{"compound": "InGaZnO4 in the amorphous state", "system": "O atom (bonded to 2 Ga and 2 Zn; 3.30 Å from the defect) at an O vacancy (charge +2; the missing O was bonded to 1 In, 1 Ga and 2 Zn; nearest metals Zn at 2.2 Å, Zn at 2.4 Å, Ga at 2.5 Å, In at 2.6 Å and Ga at 3.5 Å)", "method": "r2SCAN", "remark": "such values missed their lab check; a learned potential made the glass", "oxygen-17 quadrupolar coupling C_Q [MHz]": -4.50, "asymmetry parameter of the nuclear quadrupole interaction": 0.80}
{"compound": "amorphous indium-gallium oxide (1:5 In:Ga)", "system": "O atom (bonded to 3 Ga; 2.52 Å from the defect) at an O vacancy (charge +2; the missing O was bonded to 3 Ga; nearest metals Ga at 2.0 Å, Ga at 2.0 Å, Ga at 2.3 Å, Ga at 2.8 Å and Ga at 3.0 Å)", "method": "HSE06 on r2SCAN geometries", "remark": "such values missed their lab check; a learned potential made the glass", "oxygen-17 quadrupolar coupling C_Q [MHz]": 5.99}
{"compound": "amorphous indium-gallium oxide (1:1 In:Ga)", "system": "O atom (bonded to 3 Ga; 3.79 Å from the defect) at two interstitial H from a split H2 (charge 0; as one H on metal and a hydroxyl; the metals nearest to either H are In at 1.8 Å, Ga at 2.3 Å, In at 2.7 Å, In at 2.7 Å and In at 2.8 Å)", "method": "r2SCAN", "remark": "such values missed their lab check; a learned potential made the glass", "oxygen-17 quadrupolar coupling C_Q [MHz]": 6.12, "asymmetry parameter of the nuclear quadrupole interaction": 0.48}
{"compound": "amorphous indium-gallium oxide (2:1 In:Ga)", "system": "O atom (neighbours In at 2.05 Å (which has 5 O), In at 2.06 Å (5 O), In at 2.16 Å (6 O); 2.6 Å from the defect) at an O vacancy (charge +2; the missing O was bonded to 4 In; nearest metals In at 2.3 Å, In at 2.4 Å, In at 2.5 Å, In at 2.8 Å and In at 3.0 Å)", "method": "HSE06 on r2SCAN geometries", "remark": "such values missed their lab check; a learned potential made the glass", "oxygen-17 quadrupolar coupling C_Q [MHz]": 4.54, "asymmetry parameter of the nuclear quadrupole interaction": 0.67}
{"compound": "amorphous In-Zn oxide (In:Zn = 5:1)", "system": "O atom (bonded to 3 In and 1 Zn; 3.46 Å from the defect) at interstitial H (charge -1; as H on metal; nearest metals In at 1.9 Å, In at 2.0 Å, Zn at 2.7 Å, In at 3.2 Å and In at 3.4 Å)", "method": "HSE06 on r2SCAN geometries", "remark": "such values missed their lab check; a learned potential made the glass; usually not the lowest form at this charge", "oxygen-17 quadrupolar coupling C_Q [MHz]": 3.14}
{"compound": "In2O3 in the amorphous state", "system": "O atom (bonded to 4 In; 3.92 Å from the defect) at an O vacancy holding two H (charge +2; as one H on metal and a hydroxyl; the missing O was bonded to 4 In; nearest metals In at 2.1 Å, In at 2.1 Å, In at 2.4 Å, In at 2.6 Å and In at 3.5 Å)", "method": "r2SCAN", "remark": "such values missed their lab check; a learned potential made the glass", "oxygen-17 quadrupolar coupling C_Q [MHz]": -1.73, "asymmetry parameter of the nuclear quadrupole interaction": 0.36}
{"compound": "amorphous Ga-Zn oxide (Ga:Zn = 1:1)", "system": "O atom (bonded to 2 Ga and 2 Zn; to 2 Ga and 1 Zn without the defect; 2.68 Å from the defect) at an O vacancy holding two H (charge +2; as one H on metal and a hydroxyl; the missing O was bonded to 2 Ga and 1 Zn; nearest metals Zn at 1.7 Å, Ga at 1.8 Å, Ga at 3.0 Å, Ga at 3.1 Å and Ga at 3.6 Å)", "method": "LAK on r2SCAN geometries", "remark": "such values missed their lab check; a learned potential made the glass; includes a lasting rearrangement of the glass", "oxygen-17 quadrupolar coupling C_Q [MHz]": 2.52}
{"compound": "In-Ga-Zn oxide (amorphous, 2:1:3 metal atomic ratio)", "system": "O atom (bonded to 1 In and 3 Zn; 2.68 Å from the defect) at an O vacancy with one H 2.2 Å away (charge -1; as H on metal; the missing O was bonded to 1 Ga and 2 Zn; the metals nearest to the vacant site are In at 1.6 Å, In at 1.8 Å, Ga at 2.5 Å, Zn at 2.6 Å and Zn at 3.2 Å)", "method": "HSE06 on r2SCAN geometries", "remark": "such values missed their lab check; a learned potential made the glass; the structure isn't a minimum in HSE06; metals trap two of the electrons, and in HSE06 such forms are almost never as stable as charge +1; includes a lasting rearrangement of the glass; the sign means little, as η is near 1", "oxygen-17 quadrupolar coupling C_Q [MHz]": 2.06}